{"formula": "(2×1)-reconstructed diamond(100), dimer atoms each terminated by one H", "case": "etch step (*C)2(*CH)CH + H2O(g) → (*C)2(*CH)C(OH) + H2(g) (H2O replacing H), 1.01 nm² surface cell", "xc": "r2SCAN+rVV10", "C-O distance at the transition state (a bond that the reaction forms) [Å]": 2.56, "H-H distance at the transition state (a bond that the reaction forms) [Å]": 1.33, "scissile O–H bond length in the transition structure [Å]": 1.02, "scissile C–H bond length in the transition structure [Å]": 3.45}